Relaxed structures from a DFT study of the aqueous cleavage of the Si-N bond of Si(NHSiH3)F2-NHSiH3 (a cluster model of silicon nitride) by H2PO4⁻; 3 further explicit waters

They can include metastable forms and fragments. Learned potentials proposed many of the starting structures.

The reactants' complex (2 F, 16 H, 2 N, 7 O, 1 P and 3 Si atoms, charge -1, singlet), relaxed in B3LYP-D4 in a continuum of water:
31
pbc="F F F"
F -0.16 -3.986 -1.022
Si -0.079 -2.481 -1.615
F 0.62 -2.782 -3.044
N 0.882 -1.574 -0.574
Si 2.121 -2.028 0.55
N -1.583 -1.79 -1.919
Si -2.649 -1.915 -3.283
O -2.499 0.128 0.07
P -1.353 0.918 0.623
O -0.14 1.098 -0.266
O -0.91 0.207 1.987
O -1.917 2.354 1.05
O -0.026 4.126 1.699
O 1.409 1.012 3.026
O 1.904 2.427 0.762
H 0.611 -0.574 -0.528
H 1.604 -2.21 1.932
H 3.158 -0.968 0.588
H 2.725 -3.308 0.107
H -1.92 -1.146 -1.179
H -4.044 -2.111 -2.816
H -2.231 -3.075 -4.106
H -2.621 -0.694 -4.13
H 2.664 2.526 0.17
H -0.032 0.505 2.371
H -0.112 4.944 1.186
H -1.215 3.028 1.291
H 2.015 0.275 3.196
H 0.781 3.681 1.346
H 1.794 1.501 2.26
H 1.205 1.912 0.266

The products' complex (2 F, 16 H, 2 N, 7 O, 1 P and 3 Si atoms, charge -1, singlet), relaxed in B3LYP-D4 in a continuum of water:
31
pbc="F F F"
F -0.314 2.953 1.678
Si 0.59 1.487 1.361
F 1.505 0.042 1.042
N -0.402 0.608 2.463
Si -0.262 -1.044 2.94
N 0.523 -1.487 -1.092
Si 1.128 -3.191 -1.176
O -0.681 2.012 -2.593
P -1.024 2.108 -1.134
O 0.195 1.553 -0.285
O -1.074 3.683 -0.782
O -2.298 1.447 -0.678
O 0.916 0.031 -3.416
O -2.238 -1.233 -0.681
O 2.022 2.251 1.761
H -1.145 1.138 2.913
H -0.445 -2.001 1.818
H -1.337 -1.303 3.935
H 1.039 -1.367 3.583
H 0.714 -0.949 -1.977
H 0.426 -3.823 -2.31
H 0.796 -3.829 0.112
H 2.585 -3.111 -1.398
H -0.518 -1.434 -0.933
H 1.904 3.174 2.025
H 1.817 0.382 -3.468
H 0.35 0.803 -3.139
H -2.457 -1.534 0.214
H 0.955 -0.94 -0.321
H -0.967 3.807 0.184
H -2.304 -0.239 -0.646

An intermediate (2 F, 16 H, 2 N, 7 O, 1 P and 3 Si atoms, charge -1, singlet), relaxed in B3LYP-D4 in a continuum of water:
31
pbc="F F F"
F -2.598 0.722 -1.729
Si -1.079 0.729 -1.105
F -0.986 2.41 -1.292
N 0.278 0.492 -2.124
Si 1.209 1.733 -2.898
N -1.291 -1.222 -0.856
Si -2.494 -1.747 0.381
O -1.432 2.95 1.867
P -0.488 1.805 1.682
O -0.588 0.897 2.994
O 0.952 2.127 1.37
O -1.031 0.791 0.562
O 1.259 -1.862 0.344
O 0.744 -1.402 2.994
O 2.745 0.364 0.506
H 0.616 -0.455 -2.283
H 0.412 2.549 -3.848
H 2.277 1.04 -3.666
H 1.862 2.658 -1.938
H -1.487 -1.665 -1.761
H -1.797 -1.88 1.671
H -3.013 -3.063 -0.057
H -3.596 -0.77 0.448
H -0.061 0.044 2.97
H 0.144 -2.078 3.345
H 1.862 -1.07 0.291
H 1.807 -2.629 0.121
H 0.907 -1.667 2.054
H 3.151 0.733 -0.291
H -0.359 -1.576 -0.557
H 2.072 1.042 0.804

An intermediate (2 F, 16 H, 2 N, 7 O, 1 P and 3 Si atoms, charge -1, singlet), relaxed in B3LYP-D4 in a continuum of water:
31
pbc="F F F"
F 0.682 -1.815 0.61
Si -0.38 -0.916 -0.433
F -1.417 0.004 -1.477
N -0.571 -2.283 -1.468
Si -1.479 -2.364 -2.933
N -1.388 -0.478 0.925
Si -3.03 0.072 0.789
O 1.19 1.524 -2.906
P 1.185 1.525 -1.427
O 2.6 1.955 -0.867
O 0.125 2.548 -0.863
O 0.923 0.149 -0.739
O 2.592 1.701 1.753
O 2.773 -0.954 2.073
O -0.166 2.105 1.687
H -0.074 -3.13 -1.199
H -1.006 -1.421 -3.98
H -2.934 -2.126 -2.747
H -1.316 -3.744 -3.467
H -1.179 -0.98 1.788
H -3.873 -0.76 -0.107
H -3.619 0.007 2.154
H -3.111 1.478 0.324
H 2.673 1.899 0.138
H -0.031 2.47 0.139
H 3.239 2.175 2.297
H 2.717 0.73 1.943
H 2.004 -1.28 1.554
H 2.616 -1.261 2.979
H 0.789 1.971 1.886
H -0.535 1.199 1.576

An intermediate (2 F, 16 H, 2 N, 7 O, 1 P and 3 Si atoms, charge -1, singlet), relaxed in B3LYP-D4 in a continuum of water:
31
pbc="F F F"
F -2.457 0.394 -0.224
Si -0.934 0.949 0.326
F 0.649 1.461 0.75
N -1.54 2.527 0.615
Si -0.652 3.924 1.119
N -0.257 0.512 -1.361
Si -1.39 0.458 -2.772
O -1.29 -2.661 0.105
P 0.136 -3.159 -0.436
O -0.082 -4.409 -1.22
O 0.827 -1.995 -1.124
O 0.966 -3.546 0.883
O 1.592 -1.275 2.215
O 2.973 -0.753 -0.051
O -0.867 -0.347 1.379
H 0.547 1.12 -1.564
H 0.408 4.318 0.155
H -1.625 5.044 1.209
H -0.013 3.764 2.45
H -1.229 -1.807 0.62
H -2.158 -0.796 -2.701
H -0.522 0.463 -3.971
H -2.236 1.665 -2.751
H 0.174 -0.456 -1.266
H -2.535 2.666 0.446
H 2.054 -1.252 3.067
H 2.242 -0.983 1.526
H 3.766 -1.294 -0.176
H 2.244 -1.251 -0.505
H 1.203 -2.765 1.453
H 0.006 -0.515 1.803

An intermediate (2 F, 16 H, 2 N, 7 O, 1 P and 3 Si atoms, charge -1, singlet), relaxed in B3LYP-D4 in a continuum of water:
31
pbc="F F F"
F -0.712 2.318 1.011
Si 0.193 1.203 0.075
F 1.041 -0.004 -0.812
N -0.192 -0.1 1.343
Si 1.151 -0.509 2.498
N 1.626 2.111 0.315
Si 1.807 3.598 1.188
O -0.207 -4.735 -0.568
P -0.311 -3.267 -0.808
O 1.189 -2.683 -0.908
O -1.074 -2.427 0.198
O -0.939 -3.051 -2.261
O -3.179 -0.809 -0.448
O -1.061 -0.575 -3.191
O -0.901 1.296 -1.187
H -1.01 0.203 1.888
H 2.323 -0.885 1.688
H 0.664 -1.64 3.313
H 1.395 0.689 3.321
H 2.469 1.751 -0.129
H 1.451 3.467 2.623
H 0.999 4.707 0.619
H 3.241 3.975 1.096
H 1.214 -1.7 -0.903
H -0.498 -0.998 0.867
H -2.7 -0.048 -0.812
H -1.007 -2.095 -2.566
H -1.911 -0.428 -3.632
H -1.016 0.115 -2.486
H -2.457 -1.45 -0.241
H -1.589 1.971 -1.087

An intermediate (2 F, 16 H, 2 N, 7 O, 1 P and 3 Si atoms, charge -1, singlet), relaxed in B3LYP-D4 in a continuum of water:
31
pbc="F F F"
F 0.429 1.423 -1.914
Si -0.766 0.904 -0.815
F -1.87 0.394 0.412
N -1.845 2.168 -1.265
Si -3.388 2.531 -0.577
N -0.74 -0.733 -1.445
Si -2.048 -1.869 -1.236
O 2.734 -2.174 2.026
P 1.34 -1.953 1.537
O 0.578 -0.75 2.053
O 1.38 -1.907 -0.056
O 0.517 -3.283 1.921
O 4.328 -0.03 1.525
O 2.854 1.675 0.026
O 0.387 1.165 0.482
H -1.535 2.778 -2.018
H -3.321 2.893 0.863
H -3.924 3.707 -1.314
H -4.37 1.425 -0.712
H -0.268 -0.813 -2.348
H -3.391 -1.277 -1.45
H -2.009 -2.484 0.114
H -1.848 -2.945 -2.241
H 0.431 0.399 1.207
H 0.591 -1.491 -0.521
H 3.774 -0.823 1.749
H -0.431 -3.232 1.708
H 3.1 1.497 -0.895
H 3.401 1.044 0.571
H 1.359 1.391 0.239
H 4.55 0.372 2.378

An intermediate (2 F, 16 H, 2 N, 7 O, 1 P and 3 Si atoms, charge -1, singlet), relaxed in B3LYP-D4 in a continuum of water:
31
pbc="F F F"
F -2.346 -0.474 -0.414
Si -1.161 0.71 -0.047
F 0.082 1.885 0.344
N -2.365 1.877 0.391
Si -2.116 3.458 1.026
N -0.465 0.589 -1.663
Si 0.357 1.908 -2.444
O -0.856 -2.842 1.242
P 0.43 -3.729 1.098
O 0.16 -5.145 1.422
O 0.954 -3.584 -0.384
O 1.538 -3.129 2.051
O 2.242 -0.681 1.414
O 1.659 -1.199 -1.194
O -0.532 -0.335 1.135
H 0.901 -0.585 -1.413
H -1.41 4.38 0.098
H -3.461 4.04 1.29
H -1.367 3.476 2.312
H -0.735 -1.817 1.171
H -0.311 3.222 -2.268
H 0.383 1.604 -3.9
H 1.761 2.037 -1.984
H -1.027 0.025 -2.302
H -3.334 1.577 0.301
H 3.107 -0.332 1.676
H 2.247 -0.753 0.429
H 2.244 -1.203 -1.968
H 1.199 -2.656 -0.704
H 1.845 -2.187 1.85
H 0.375 -0.137 1.434

An intermediate (2 F, 16 H, 2 N, 7 O, 1 P and 3 Si atoms, charge -1, singlet), relaxed in B3LYP-D4 in a continuum of water:
31
pbc="F F F"
F -2.082 -0.267 -0.434
Si -0.646 0.48 0.157
F 0.882 1.201 0.545
N -1.427 2.083 0.19
Si -0.734 3.577 0.644
N -0.103 0.716 -1.756
Si 1.183 -0.339 -2.445
O -0.375 -2.369 2.039
P 0.426 -2.457 0.679
O 0.041 -3.655 -0.117
O 0.219 -1.106 -0.031
O 1.964 -2.558 1.036
O 2.856 -0.196 1.746
O -2.231 -2.8 -1.577
O -0.958 0.053 1.833
H -0.961 0.628 -2.313
H 0.376 4.03 -0.246
H -1.791 4.625 0.585
H -0.176 3.588 2.026
H -0.717 -1.4 2.146
H 2.37 -0.32 -1.574
H 1.545 0.269 -3.751
H 0.645 -1.688 -2.687
H 0.163 1.702 -1.857
H -2.397 2.112 -0.115
H 2.8 -0.037 2.701
H 2.154 0.368 1.349
H -1.457 -3.212 -1.135
H -2.228 -1.891 -1.217
H 2.352 -1.684 1.366
H -1.696 0.547 2.213

An intermediate (2 F, 16 H, 2 N, 7 O, 1 P and 3 Si atoms, charge -1, singlet), relaxed in B3LYP-D4 in a continuum of water:
31
pbc="F F F"
F 0.84 -1.611 1.624
Si 0.272 -0.506 0.446
F 1.636 0.47 0.746
N 1.289 -1.46 -0.9
Si 2.882 -0.79 -1.398
N -0.643 0.491 1.854
Si -0.199 0.158 3.564
O -1.475 0.809 -2.952
P -1.55 1.146 -1.481
O -0.25 0.637 -0.762
O -2.739 0.3 -0.792
O -1.785 2.602 -1.163
O -0.607 3.327 1.153
O -0.161 -1.48 -3.404
O -1.128 -1.503 0.154
H 1.409 -2.425 -0.573
H 3.827 -0.894 -0.271
H 2.691 0.595 -1.865
H 3.36 -1.631 -2.52
H -0.521 1.506 1.654
H -0.696 -1.182 3.928
H -0.883 1.182 4.388
H 1.261 0.288 3.72
H -0.686 -0.642 -3.27
H -1.03 3.115 0.277
H -1.652 0.337 1.737
H 0.284 3.636 0.931
H -2.359 -0.542 -0.408
H -0.824 -2.184 -3.463
H 0.696 -1.538 -1.754
H -1.26 -2.209 0.8
